- In5As4Sb [Imm2]: GGA-PBEsol frequency of the lowest Γ-point optical mode (negative values denote imaginary frequencies) 37.34 cm⁻¹
- BaPdGe3 [I4mm]: SevenNet-l3i5 (machine-learned potential) frequency of the lowest Γ-point optical mode (negative values denote imaginary frequencies) 64.40 cm⁻¹
- Na2AgAuSe2 [P-6m2], with the lattice vectors of Na2AgAuTe2: GGA-PBEsol frequency of the lowest Γ-point optical mode (negative values denote imaginary frequencies) -61.82 cm⁻¹
- ScSnIO6 [P312], +2.4% biaxial strain in the (0001) plane: r²SCAN frequency of the lowest Γ-point optical mode (negative values denote imaginary frequencies) 35.24 cm⁻¹, orientationally averaged electronic relative permittivity ε_r,∞ 5.013, mean long-wavelength refractive index 2.239
- CaCoSn [P4/nmm]: HISS frequency of the lowest Γ-point optical mode (negative values denote imaginary frequencies) 84.35 cm⁻¹
- W2MoS5Se [Cm]: r2SCAN+D3(BJ) frequency of the lowest Γ-point optical mode (negative values denote imaginary frequencies) 112.4 cm⁻¹
- SnTe3 [P4/mmm]: GGA-PBEsol (remark: doubtful) frequency of the lowest Γ-point optical mode (negative values denote imaginary frequencies) 38.88 cm⁻¹
- full-Heusler TiFe2Sn: MACE-MPA-0 (machine-learned potential) frequency of the lowest Γ-point optical mode (negative values denote imaginary frequencies) 227.6 cm⁻¹
- InAl2P2N [P3m1]: GGA-PBEsol frequency of the lowest Γ-point optical mode (negative values denote imaginary frequencies) 71.05 cm⁻¹
- RbBrF2 [R-3m]: vdW-DF-cx frequency of the lowest Γ-point optical mode (negative values denote imaginary frequencies) 86.90 cm⁻¹
- BeCd4Se5 [I-4]: r²SCAN frequency of the lowest Γ-point optical mode (negative values denote imaginary frequencies) 52.42 cm⁻¹, orientationally averaged electronic relative permittivity ε_r,∞ 6.385, mean long-wavelength refractive index 2.527
- SrPbHgO2ICl [Cm]: MACE-MPA-0 (machine-learned potential) frequency of the lowest Γ-point optical mode (negative values denote imaginary frequencies) 44.53 cm⁻¹
- KZnSH [R-3m]: GGA-PBEsol frequency of the lowest Γ-point optical mode (negative values denote imaginary frequencies) 60.14 cm⁻¹, orientationally averaged electronic relative permittivity ε_r,∞ 4.352, mean long-wavelength refractive index 2.086, birefringence Δn (n_e − n_o) -0.200
- TaAuNi2 [I4/mmm]: HSE frequency of the lowest Γ-point optical mode (negative values denote imaginary frequencies) 101.6 cm⁻¹
- B2PAs [P-4m2], -0.75% biaxial strain parallel to (100): r²SCAN frequency of the lowest Γ-point optical mode (negative values denote imaginary frequencies) 260.4 cm⁻¹
- CsK2Br3 [I4/mmm]: r²SCAN frequency of the lowest Γ-point optical mode (negative values denote imaginary frequencies) 25.27 cm⁻¹, orientationally averaged electronic relative permittivity ε_r,∞ 2.435, mean long-wavelength refractive index 1.560, birefringence Δn (n_e − n_o) -0.002